DFT results

When a surface Mo atom (bonded to H and 10 Mo, and to Si of the adsorbate; level with the adsorbate-free surface's top heavy atom; one of 2 alike) beside the adsorbed product of the step SiH2Cl2 → SiH2Cl* + Cl* on bare Mo(110) (coverage 0.89 per nm²) is calculated with PBEsol ΔSCF on r²SCAN+rVV10 geometries (remark: its lab check passed, but had no case like this; the product may have lower forms), the core-level Mo 3d5/2 binding energy (from the Fermi level, calibrated to one measured line) is 227.67 eV and the core-level Mo 3d5/2 binding-energy shift (relative to the substrate's own line) is -0.23 eV. When the reaction Ta-O-H* + Hf(NMe2)4 → Ta-O-Hf(NMe2)3* + HNMe2 (next cycle's ligand exchange; following O-H* + TaCl5 → O-TaCl4* + HCl and then O-TaCl4* + H2O → O-TaCl3(OH)* + HCl and then O-TaCl3(OH)* + H2O → O-TaCl2(OH)2* + HCl and then O-TaCl2(OH)2* + H2O → O-TaCl(OH)3* + HCl and then O-TaCl(OH)3* + H2O → O-Ta(OH)4* + HCl; the grafted Ta is bonded to one O and one OH of the surface) on low-cristobalite SiO2(101) with 4.9 single silanol groups per square nanometre (1.63 nm² cell) is calculated with r²SCAN+rVV10 (remark: this method missed its lab check on barriers; no saddle was found), the activation barrier (from the start of the path) is 0.00 eV and the overall barrier (largest rise from any state to a later one, desorption included) is 0.82 eV. We ran HSE06 on r²SCAN+rVV10 geometries on the antipolar Pbca phase of Hf0.5Zr0.5O2 with Sc substituted on 6.25% of the cation sites and 1.56% of the O sites vacant for charge compensation (clamped to the polar phase's (111) plane at +3% biaxial strain, in its own lowest orientation, one quasi-random Hf15Zr15Sc2O63 cell) (remark: not checked against measurements) and found that its calculated band gap (counting any defect levels) is 5.28 eV. We ran PBE0-D3(BJ)//ωB97X-D3(BJ) on the gas-phase EI fragmentation pathway MoOFCl + e⁻ → MoOCl + F⁺ + 2e⁻ (remark: not checked against measurements) and found that its thermochemical threshold energy at 0 K is 22.94 eV. We ran r²SCAN with HSE06 band edges on a Pt_{Si} center in β-silicon nitride (remark: spin-orbit coupling matters here, and is left out; less sure for a partly filled d or f shell; a charge may not be stable; the carriers may be the host's own; the host's gap may be too narrow) and found that its transition level above valence band (+2/+1) is 0.21 eV and its transition level below conduction band (+2/+1) is 5.55 eV. We ran HSE06 on r²SCAN+rVV10 geometries on a vacuum-separated HfO2 (011) slab containing 8 cation planes and constructed from the non-centrosymmetric orthorhombic structure (space group Pca2_1) (polar axis c, at +1.5% biaxial strain, bare) (remark: not checked against measurements; includes the effect of the field from its faces' net charge; it may have no barrier to the lower form; only metastable) and found that its excess energy per surface area (mean of both faces, relative to the equally strained crystal) is 1.658 J/m² and its energy relative to the bulk monoclinic (P21/c) phase without strain is 582.6 meV per cation. We ran LDA on a 5-layer stack of BN in Ab Bc Cb Ac Ca stacking (sites lettered from the bottom, anions in capitals) (remark: not checked against measurements) and found that its valence band maximum relative to the vacuum above is -6.134 eV and its conduction band minimum relative to the vacuum above is -2.165 eV. We ran r2SCAN on an O atom (bonded to 1 Ga and 2 Zn; 2.71 Å from the defect) at an O vacancy (charge +2; the missing O was bonded to 2 Ga and 1 Zn; nearest metals Ga at 1.9 Å, Ga at 2.0 Å, Zn at 2.2 Å, Zn at 3.1 Å and Ga at 3.2 Å) in amorphous Ga-Zn mixed oxide with a molar Ga-to-Zn ratio of 1:1 (remark: not checked against measurements; a learned potential made the glass; without the cell's charged background, about 0.2 eV higher per unit of positive charge; with the core hole its sign may differ) and found that its initial-state O 1s binding-energy shift (relative to its element's mean in the defect-free film) is 0.00 eV and its initial-state O 1s binding-energy shift (relative to the same atom without the defect) is 0.41 eV. We ran ωB97M-V//ωB97X-D3(BJ) on the gas-phase ion-pair formation e⁻ + GaMe2Br → GaMe2⁺ + Br⁻ + e⁻ (remark: not checked against measurements) and found that its thermochemical threshold energy at 0 K is 6.71 eV. When vacancy-mediated migration of copper in tungsten carbide (WC) (space group P-6m2) (on W's site, paired with a vacancy of W) is calculated with optB86b-vdW on r²SCAN geometries (remark: not checked against measurements), the solute-vacancy binding energy (positive if they attract) is 0.62 eV. When Sn/1H-MoSe2 free-standing monolayer with one Se2 double vacancy, both Se atoms of a column removed (one Sn atom) (where it lands, in a periodic sheet of 79 atoms) is calculated with HSE06+rVV10 on r²SCAN+rVV10 geometries, the highest filled level relative to the vacuum (on the atom's side) is -5.37 eV and the lowest empty level relative to the vacuum (on the atom's side) is -4.37 eV. We ran CCSD(T)//PBE0-D3(BJ) on the gas-phase reaction InCl2(OEt) → InHCl2 + MeCHO (remark: not checked against measurements) and found that its activation enthalpy at 298 K (one step) is 122.2 kJ/mol. When Cl_Ni in FM Ni(100) (site depth 3.4 Å) is calculated with BEEF-vdW on rescaled rev-vdW-DF2 geometries (remark: the same calculation in rev-vdW-DF2 missed its lab check on pure metals), the substitution energy (Cl taken from gaseous HCl minus ½ H2, Ni returned to ferromagnetic solid Ni) is 3.05 eV and the segregation energy (from the like site 5.2 Å deep, negative if this site is favored) is 0.01 eV. When the reaction N-H* + N-AlMe(OiPr)* → (N)2Al(OiPr)* + CH4 (later ligand exchange; following N-H* + AlMe2(OiPr) → N-AlMe(OiPr)* + CH4; the grafted Al is bonded to one N and one NH2 of the surface) on NH2- and H-covered AlN(10-10), each outermost Al bearing one NH2 and each outermost N one H (0.93 nm² cell) is calculated with ωB97M-V//r²SCAN+rVV10 (remark: not checked against measurements; may be largely strain), the reaction energy (to the separated products) is 0.62 eV, the reaction energy (to the adsorbed products, before desorption) is 0.42 eV and the desorption energy of the gaseous product is 0.20 eV. We ran transition-state theory on rev-vdW-DF2//r²SCAN+rVV10 on the etch step *NH + HBr(g) → Br (on 1 Ga) + *NH-H (HBr splitting its H-Br bond) on F/H-terminated GaN(10-10) (one F per surface Ga, one H per surface N) (0.99 nm² cell) (remark: not checked against measurements) and found that its log10 of the rate of crossing the barrier in s⁻¹ (from the gas at 1 Torr, per free site, 25 °C) is -21.8, its log10 of the rate of crossing the barrier in s⁻¹ (from the gas at 1 Torr, per free site, 250 °C) is -11.4, its log10 of the rate of crossing the barrier in s⁻¹ (from the gas at 1 Torr, per free site, 600 °C) is -5.8, its log10 of the rate constant of crossing the barrier in s⁻¹ (from the adsorbed state, 25 °C) is -19.0, its log10 of the rate constant of crossing the barrier in s⁻¹ (from the adsorbed state, 250 °C) is -5.8 and its log10 of the rate constant of crossing the barrier in s⁻¹ (from the adsorbed state, 600 °C) is 1.1. When the dication [La(HO2)(H2O)7]²⁺ in water (distorted capped square antiprismatic, singlet, ligand bound by 1 O and 1 OH, protonated at coordinated O; ligand, in any protonation state: peroxide) is calculated with ωB97M-V/SMD//B3LYP-D4 with no outer waters, the intrinsic atomic orbital charge on La is 1.70 e, the intrinsic atomic orbital charge on the HO2 ligand is -0.63 e, the mean intrinsic atomic orbital charge per water ligand is 0.13 e and the intrinsic atomic orbital charge on the most positive H is 0.428 e. We ran ωB97M-V/SMD//B3LYP-D4 on the Si(OSiH3)(SiH3)(OH)–SiH3 molecule in water (before any attack on the bond shown by the dash) and found that its Si-Si Wiberg bond order (bond to the leaving group) is 0.93, its intrinsic atomic orbital charge on the central Si is 1.07 e, its intrinsic atomic orbital charge on the leaving Si is 0.34 e, its HOMO energy is -9.190 eV and its LUMO energy (may be a diffuse state) is 0.792 eV. We ran scalar-relativistic CCSD(T) on a single gas-phase pair of neutral Be and Co atoms (lowest electronic state found, head-on collision, by centre-of-mass energy) (remark: not checked against measurements) and found that its distance of closest approach (at 10 eV) is 1.096 Å, its distance of closest approach (at 30 eV) is 0.870 Å, its distance of closest approach (at 100 eV) is 0.652 Å, its distance of closest approach (at 300 eV) is 0.4624 Å, its distance of closest approach (at 1000 eV) is 0.2896 Å and its distance of closest approach (at 3000 eV) is 0.175 Å. When 6R-CaSi2 (space group R-3m) (r2SCAN structure) is calculated with LAK + Boltzmann transport with a constant relaxation time (remark: the same calculation in r2SCAN missed its lab check on Hall coefficients for a constant mean free path; so anisotropic that a polycrystal's value can lie far from the mean), the ordinary weak-field Hall coefficient at 295 K (negative if electron-like) (field along a) is 16.3 ×10⁻¹⁰ m³/C, the ordinary weak-field Hall coefficient at 295 K (negative if electron-like) (field along c) is -10.9 ×10⁻¹⁰ m³/C and the ordinary weak-field Hall coefficient at 295 K (negative if electron-like) (averaged over directions) is 7.25 ×10⁻¹⁰ m³/C. We ran RPBE//rev-vdW-DF2 on the reaction TiCpCl* → TiCl* + (Cp)* on N/Ti-terminated TiN(100) (remark: this method puts whole depositions too far uphill) and found that its reaction energy (each species adsorbed separately) is 2.06 eV. We ran harmonic transition-state theory on r²SCAN+rVV10//rev-vdW-DF2 on the reaction HI* → H* + I* on Al-terminated θ-CuAl2(001) precovered with 10.9 F per nm² (1.46 nm² cell) (remark: the same calculation in rev-vdW-DF2 missed its lab check on clean surfaces' barriers; the surface itself rearranges; the layer has a lower arrangement that the search missed; counts from the reactant's rearranged layer; the top may be too high, as its layer is in a higher form than the reactant's; the search may have missed a lower arrangement of the layer; may include a further rebuilding of the surface; only an estimate, as no saddle converged) and found that its log10 of the backward rate constant in s⁻¹ (300 °C, per site at unit coverages) is -10.0. We ran r²SCAN+rVV10//rev-vdW-DF2 on CH3NCH2 adsorbed on the Al/Ir-terminated IrAl(110) surface (remark: the same calculation in rev-vdW-DF2 missed its lab check on binding energies) and found that its harmonic free energy of adsorption at 10 Pa (200 °C) is -0.45 eV, its harmonic free energy of adsorption at 10 Pa (300 °C) is -0.17 eV and its harmonic free energy of adsorption at 10 Pa (400 °C) is 0.11 eV. When gaseous SnOF⁺ (singlet, cation of: fluorooxotin) is calculated with r²SCAN-D4//ωB97X-D3(BJ) (remark: a ground state's spin is unsure), the electronic energy of the triplet relative to the singlet is 0.40 eV. We ran LDA on r²SCAN+rVV10 geometries on an unsupported 6-cation-layer slab model of the (11-20) surface of α-Al2O3 (corundum, R-3c) (indexed on a 4.8 × 4.8 × 13.0 Å cell, in-plane lattice relaxed, with areas as cut, bare) (remark: not checked against measurements) and found that its surface energy (mean of both faces) is 2.38 J/m2, its energy relative to the bulk α (corundum, R-3c) phase is 439.1 meV per cation and its magnitude of the difference between its faces' vacuum levels is 0.00 eV.